compound; symmetry; system; functional; volume [Å³ per atom]
InLuY2Mg2; P-3m1, #164; -0.75% (0001) biaxial strain; PET-OMAD-S (machine-learned potential); 25.1